Computed values

r²SCAN+U+rVV10 shifted to the HSE06 gap gives C4H6CoO6 in P21/c a refractive index at 589 nm (at 4° from a) of 1.64, a refractive index at 589 nm (along b) of 1.64 and a refractive index at 589 nm (nearly perpendicular to the ab plane) of 1.69.
r²SCAN+rVV10 predicts that IrMn2S6 in P-1 has an electron mass within layers of 1.3 m_e, an electron density of states mass of 3.0 m_e, an effective density of conduction states at 300 K of 1.3e+20 per cm³, a distance to the next conduction band of its spin of 0.17 eV, a hole mass of 0.53 m_e and a hole mass within layers of 0.35 m_e.
r²SCAN gives PdNiLa2As2 in P-6m2 a quadrupole coupling size (Ni) of 24.1 MHz and a highest NQR line (Ni) of 12.0 MHz.
r²SCAN+rVV10 shifted to the HSE06 gap predicts that chromium antimony triselenide (CrSbSe3) in Pnma has a refractive index at 589 nm (along a) of 4.52, a refractive index at 589 nm (along b) of 4.71 and a refractive index at 589 nm (along c) of 4.48.